Calculated properties

formula & symmetry & case & method & remark & result \\
\hline
FeCr₃Mo₂ & R-3m & - & MS-B86bl & - & volume 12.5 Å³ per atom \\
Y4SbP2Se & P2/m & - & PBEsol & - & volume 23.9 Å³ per atom \\
K2NiF4-type VSr₂O₄ & - & +1% biaxial strain in the (001) plane & PBEsol & - & net spin moment 0.12 μ_B/atom \\
Sc₂SbBi & P6₃/mmc & +1.5% biaxial strain in the (0001) plane & r2SCAN & - & lowest zone-centre optic mode frequency (negative when imaginary) 56.78 cm^-1 \\
Cd₂Rb₃Cl₇ & I4/mmm & - & HSE06 & - & ΔEf -1.69 eV atom⁻¹ \\
LaSrO₄ & Cm & +0.75% biaxial strain in the (100) plane & WC & doubtful: the average over energy may be far from the value at the Fermi level itself, and can even change the other way & density of electronic states g(E) within roughly 0.2 eV on either side of the Fermi level 1.134 states/eV per atom \\
In₂YCsBr₅Cl & P1 & - & HISS & - & volume 41.1 Å³ per atom \\
PtRhTi & P6₃/mmc & - & OFR2 & - & volume 14.6 Å³ per atom \\